crystal  case  functional  remark  result
the gas-phase reaction HfCl3(StBu) → HfCl3(SH) + Me2C=CH2  -  PBE0-D3(BJ)  not checked against measurements  single-step barrier height in enthalpy at 298 K 158.0 kJ mol⁻¹; STS − S_reactants at 298 K and 1 bar, single step 20 J/(mol K)
gas-phase reaction InH2F → InH + HF  -  CCSD(T)//PBE0-D3(BJ)  not checked against measurements  single-step barrier height in enthalpy at 298 K 176.4 kJ mol⁻¹
gas-phase reaction Si(CH3)2(N(CH3)2)2 + Si(OH)(NH2)3 → Si(CH3)2(N(CH3)2)(OSi(NH2)3) + HN(CH3)2  second reactant: a molecular model of a silanol on nitride; surface modeled: silicon nitride  ωB97M-V//ωB97X-D3(BJ)  not checked against measurements; part of the path wasn't followed, so the barrier may be higher  enthalpic barrier at 298 K from infinitely separated reactants along the singlet reaction path 52.3 kJ mol⁻¹
gas-phase oxidative addition of CH3CH2I to CuCl to form Cu(C2H5)ClI  -  PW6B95-D3(BJ)//ωB97X-D3(BJ)  the same calculation in ωB97M-V missed its lab check on activation energies; a lower saddle may exist; backside and radical paths weren't searched  H(TS) − H(separated reactants) at 298 K on the triplet (S = 1) surface 168.1 kJ mol⁻¹